Simulation summary

Q: What does r2SCAN on HSE06 geometries give for interstitial Zr in diamond cubic Si (Fd-3m) (charge +1, spin 3/2, about Td symmetry, nucleus: Si with 4 Si at 2.34 to 2.36 Å, 4.54 Å from the atom with the most spin, mean of 12 alike) (remark: the isotropic part lacks core polarization)?
A: The A_iso(²⁹Si) is -4.20 MHz and the axial component b of the ²⁹Si hyperfine tensor (A∥ = a + 2b) is -0.10 MHz.

Q: What does r2SCAN on HSE06 geometries give for the N–C complex (N(i)–C(i)) in 4H-silicon carbide (P63mc, No. 186) (4H polytype, charge 0, spin 1/2, about C1 symmetry, nucleus: Si with 4 C at 1.84 to 1.89 Å, 2.75 Å from the atom with the most spin) (remark: this charge is never the stable one; the isotropic part lacks core polarization)?
A: The A_iso(²⁹Si) is -109 MHz and the axial component b of the ²⁹Si hyperfine tensor (A∥ = a + 2b) is -7.09 MHz.